Computed values

Q: What does ωB97X-D3(BJ) give for the reactant complex of the gas-phase reaction Si(CH3)3(OCH3) + HOSiH2OSiH2OH → Si(CH3)3(OSiH2OSiH2OH) + CH3OH (singlet; path: proton relay through the neighboring OH; second reactant: a molecular model of a pair of neighbouring silanols; surface modeled: silica)?
A: The H-O Mayer bond order (shorter bond that the reaction forms) is 0.06, the H-O distance (longer bond that the reaction forms) is 3.13 Å and the H-O Mayer bond order (longer bond that the reaction forms) is 0.00.

Q: What does ωB97X-D3(BJ) give for the entrance-channel complex for MoOF4(g) + HOSiH2OSiH2OH(g) → Mo(OSiH2OSiH2OH)(OH)F4(g) (singlet; path: proton relay through the neighboring OH; second reactant: a molecular model of a pair of neighbouring silanols; surface modeled: silica)?
A: The H-O Mayer bond order (longer bond that the reaction forms) is 0.00.